tetragonal TaMoCo6 (P4/mmm, tetragonal) by PET-OMat-S (machine-learned potential) -> lowest zone-centre optic mode frequency (negative when imaginary) 132.0 cm⁻¹
B2 AlPd, -1.6% strain applied along the [110] axis by PET-OMAD-S (machine-learned potential) -> lowest zone-centre optic mode frequency (negative when imaginary) 229.0 cm⁻¹
trigonal HfNb2C2Si (P3m1, trigonal) by MACE-MPA-0 (machine-learned potential) -> lowest zone-centre optic mode frequency (negative when imaginary) 91.59 cm⁻¹
LuAu2In (Fm-3m) by DFT (PBE) -> lowest zone-centre optic mode frequency (negative when imaginary) 68.86 cm⁻¹
cubic SrTiO3 (Pm-3m, cubic), biaxially strained by +1.6% in the (110) plane by PET-OMAD-S (machine-learned potential) -> lowest zone-centre optic mode frequency (negative when imaginary) -159.7 cm⁻¹
purple plague (AuAl2) by PET-OMat-S (machine-learned potential) -> lowest zone-centre optic mode frequency (negative when imaginary) 203.1 cm⁻¹
hexagonal TlScS2 (P63/mmc, hexagonal), under biaxial strain of +2% in the (0001) plane, other dimensions fixed by DFT (PBEsol) -> lowest zone-centre optic mode frequency (negative when imaginary) 32.56 cm⁻¹, mean electronic dielectric constant ε_∞ 8.992, n_avg (long-wavelength limit, mean over directions) 2.999
SnSi6C7 (R3m) by PET-MAD-S 1.6 (machine-learned potential) -> lowest zone-centre optic mode frequency (negative when imaginary) 84.23 cm⁻¹
tetragonal Ru4NiSi10 (I4/m, tetragonal) by MACE-MPA-0 (machine-learned potential) -> lowest zone-centre optic mode frequency (negative when imaginary) 117.2 cm⁻¹
tetragonal Hg6ZnS7 (I-4m2, tetragonal) by MACE-MPA-0 (machine-learned potential) -> lowest zone-centre optic mode frequency (negative when imaginary) 18.77 cm⁻¹
Ga3PAs2 (Imm2), -1.5% uniaxial strain along [001] by PET-OMAD-S (machine-learned potential) -> lowest zone-centre optic mode frequency (negative when imaginary) 70.23 cm⁻¹
Hf3ZrO8 (P-4m2) by DFT (PBE) -> lowest zone-centre optic mode frequency (negative when imaginary) 17.63 cm⁻¹
rhombohedral CdCl2 (R-3m, rhombohedral), +4.5% shear, axes [1-100] and [0001] by optB88-vdW -> lowest zone-centre optic mode frequency (negative when imaginary) 125.5 cm⁻¹
monoclinic W2NbGe2Si4 (C2/m, monoclinic) by PET-OMAD-S (machine-learned potential) -> lowest zone-centre optic mode frequency (negative when imaginary) 148.5 cm⁻¹
hexagonal Cu2SnBi (P-6m2, hexagonal) by DFT (PBEsol) -> lowest zone-centre optic mode frequency (negative when imaginary) 86.25 cm⁻¹
rhombohedral Au4InBi (R3, rhombohedral) by DFT (PBEsol) -> lowest zone-centre optic mode frequency (negative when imaginary) -26.64 cm⁻¹
CaF2-type NiSi2, +3% strain applied along the [001] axis by DFT (PBEsol) -> lowest zone-centre optic mode frequency (negative when imaginary) 299.9 cm⁻¹
trigonal InAuSb2 (P3m1, trigonal) by PET-OMat-S (machine-learned potential) -> lowest zone-centre optic mode frequency (negative when imaginary) 40.42 cm⁻¹
GeBiSbTe4, atomically thin sheet, strained -2% along both in-plane axes by DFT (PBE) -> lowest zone-centre optic mode frequency (negative when imaginary) 27.69 cm⁻¹
MnFeGa2F10 (C2/m) by MACE-MPA-0 (machine-learned potential) -> lowest zone-centre optic mode frequency (negative when imaginary) 40.45 cm⁻¹
Co3Pd (P-6m2) by MACE-MPA-0 (machine-learned potential) -> lowest zone-centre optic mode frequency (negative when imaginary) 93.28 cm⁻¹
HfSSe, atomically thin sheet, strained +0.8% along both in-plane axes by DFT (PBEsol) -> lowest zone-centre optic mode frequency (negative when imaginary) 111.1 cm⁻¹
trigonal ordered AlTe0.25Se0.5S0.25 (P3m1, trigonal), lattice fixed to that of Ga4TeSe2S by SevenNet-l3i5+D3(BJ) (machine-learned potential) -> lowest zone-centre optic mode frequency (negative when imaginary) 21.58 cm⁻¹
tetragonal CoAgZn2 (P4/mmm, tetragonal), biaxially strained by -1% in the (001) plane by DFT (PBE) -> lowest zone-centre optic mode frequency (negative when imaginary) 87.32 cm⁻¹